DFT results

TASK gives trigonal Ag3SO4 (space group P-3, trigonal) a calculated TASK lowest direct band gap minus fundamental band gap of 0.39 eV.
TASK gives cubic Rb2LiAlF6 (space group Fm-3m, cubic) a calculated TASK lowest direct band gap minus fundamental band gap of 0.00 eV.
TASK predicts that Sr2BrCl3 (space group Pn-3m) has a calculated TASK lowest direct band gap minus fundamental band gap of 0.00 eV.
TASK predicts that YOF (space group I-4m2) has a calculated TASK lowest direct band gap minus fundamental band gap of 0.40 eV.
TASK gives monoclinic Ca3YBN4 (space group C2/m, monoclinic) a calculated TASK lowest direct band gap minus fundamental band gap of 0.02 eV.
TASK predicts that tetragonal Li4TiS4 (space group I-42m, tetragonal) has a calculated TASK lowest direct band gap minus fundamental band gap of 0.29 eV.
TASK gives elpasolite Cs2NaLaF6 (space group Fm-3m) a calculated TASK lowest direct band gap minus fundamental band gap of 0.00 eV.
TASK gives tetragonal Li2ZnO2 (space group I41/acd, tetragonal) a calculated TASK lowest direct band gap minus fundamental band gap of 0.00 eV.